BaSi2 in P6/mmm, (11-20) surface, 6.1 Å film | DFT (PBE) | work function 3.27 eV
orthorhombic MgW in Cmmm, biaxially strained by -1% in the (010) plane | DFT (PBEsol) | unit-cell edge length a 3.321 Å | unit cell dimension b 4.256 Å | lattice constant c 4.651 Å
tetragonal ordered Mg0.5Zn0.5O in P4/mmm, (110) face, 8.6 Å thick layer | DFT (PBE) | surface energy per unit area 0.72 J/m^2
Sb2SeTe2 in R3m, Ge substituting for Sb (next to 3 Se and 3 Te), 1 in 14 | PET-OMat-S+D3(BJ) (machine-learned potential) | energy of substitution -0.02 eV
rock-salt SnAs in Fm-3m, Si substituting for As, 1 in 16 | DFT (LDA) | density of electronic states g(E) within roughly 0.4 eV on either side of the Fermi level 0.353 states/eV per atom
monoclinic Pd2Ni3 in C2/m | DFT (PBE) | cell volume per atom 12.8 Å^3/atom
rhombohedral Mg2CuAg3 in R-3m | WC | enthalpy of formation -0.10 eV/atom
orthorhombic SnHfO4 in Cmmm | HSE06@PBE | theoretical direct gap Eg,dir 4.197 eV
monoclinic Y2TaNbO8 in C2, substitutional Lu on the Y site (Lu_Y) (site 1 of 2), site fraction 1/4 | DFT (PBE) | unit-cell edge length a 7.047 Å | unit cell dimension b 11.03 Å | lattice constant c 5.094 Å | mean distance between the dopant and its 8 nearest neighbours 2.335 Å | atomic volume change ΔΩ/Ω0 -1.181 %
CsCl-type ruthenium monosilicide in Pm-3m, (110) face, 16.6 Å thick layer | DFT (LDA) | work function 5.24 eV
Ru in Fm-3m, (111) surface, 19.8 Å film | WC | density of electronic states g(E) within roughly 0.2 eV on either side of the Fermi level 1.240 states/eV per atom
monoclinic SiGe2N4 in P2_1/m, (010) face, 7.6 Å thick layer | DFT (r2SCAN) | ionization potential (IP) 6.12 eV